Computed values

TASK predicts that a near-interface oxygen interstitial in a-HfO₂/ML-MoS₂ (5.5 Å from interface 1 in a-HfO₂, coordinated by 1 Hf and 1 O in the +1 charge state and by 3 Hf in the -2 charge state) (remark: one site in one model; a metastable level in HSE06; the glass itself may hold the carrier; includes a wider rearrangement of the stack; the defect moves or rebonds away from this site; its depth differs with its charge; the same calculation in HSE06 missed its lab check) has a Fermi level at the -1/-2 charge-state crossover, relative to the monolayer MoS₂ VBM of 0.54 eV.